tetragonal CCrNTi (space group P4mm), (110) slab, 10.4 Å film | hybrid DFT (HSE06) | density of states N(E) averaged over approximately EF ± 0.2 eV 0.153 states/eV per atom | spin polarization around the Fermi energy 19.25 % | highest spin magnetic moment among all atomic sites 2.570 Bohr magnetons
trigonal Rh₂Sc₃ (space group P3̄m1), (0001) slab, 5.5 Å film | DFT (PBEsol) | density of states N(E) averaged over approximately EF ± 0.2 eV 0.672 states/eV per atom
MgRh4Se8 (space group F-43m), (001) surface, 5.2 Å film | rMS-RPBEl | density of states N(E) averaged over approximately EF ± 0.2 eV 0.726 states/eV per atom
tetragonal AuTaW (space group P4/nmm), (100) slab, 8.2 Å film | SCAN+rVV10 | density of states N(E) averaged over approximately EF ± 0.2 eV 0.692 states/eV per atom